Simulation summary

B3LYP-D4/C-PCM with 12 explicit outer waters predicts that the neutral complex [Rh(OH)3(H2O)3] in water (octahedral, spin multiplicity 1) has a mean bond length from Rh to hydroxide of 2.014 Å, a mean bond length from Rh to water of 2.108 Å, a mean number of hydrogen bonds donated to the outer waters of 7.7 and a mean number of hydrogen bonds accepted from the outer waters of 7.